At the TASK level, near-interface N_O plus H in an a-Al₂O₃/a-InGaZn₄O₇ stack (0.3 Å into the amorphous Al2O3 from interface 1) (remark: one site in one model; a metastable level in HSE06; the same calculation in HSE06 missed its lab check) shows an E(-1/-2) − E_V, with E_V of amorphous InGaZn₄O₇ of 1.29 eV.